First-principles data

When CuGa2Pt8 (space group C2/m) is calculated with DFT (r2SCAN), the mean Bader charge (Pt) is -0.30 e, the mean Bader charge (Cu) is 0.46 e and the mean Bader charge (Ga) is 0.98 e.
When C10H10CaO8S2 (space group P-1) is calculated with r²SCAN+rVV10, the mean Bader charge (Ca) is 1.69 e, the mean Bader charge (H) is 0.31 e, the mean Bader charge (C) is -0.05 e, the mean Bader charge (O) is -1.39 e and the mean Bader charge (S) is 3.39 e.
When NaAu4Ga2 (space group P21/c) is calculated with DFT (r2SCAN), the mean Bader charge (Na) is 0.83 e, the mean Bader charge (Au) is -0.52 e and the mean Bader charge (Ga) is 0.63 e.
We ran DFT (r2SCAN) on AlBi3Mo2O12 (space group C2/c) and found that its mean Bader charge (Bi) is 2.08 e, its mean Bader charge (Al) is 2.56 e, its mean Bader charge (Mo) is 2.74 e and its mean Bader charge (O) is -1.19 e.
We ran DFT (r2SCAN) on Ag3Ga5 (space group Pmm2) and found that its mean Bader charge (Ag) is -0.12 e and its mean Bader charge (Ga) is 0.07 e.
When CsSb2Se4 (space group P-1) is calculated with r²SCAN+rVV10, the mean Bader charge (Cs) is 0.80 e, the mean Bader charge (Sb) is 0.96 e and the mean Bader charge (Se) is -0.68 e.
When SiSnTe2Zr2 (space group P-4m2) is calculated with DFT (r2SCAN), the mean Bader charge (Zr) is 1.55 e, the mean Bader charge (Sn) is -0.37 e, the mean Bader charge (Si) is -0.81 e and the mean Bader charge (Te) is -0.96 e.
When NbRu3P2 (space group Pmc21) is calculated with DFT (r2SCAN), the mean Bader charge (Nb) is 1.39 e, the mean Bader charge (Ru) is -0.13 e and the mean Bader charge (P) is -0.50 e.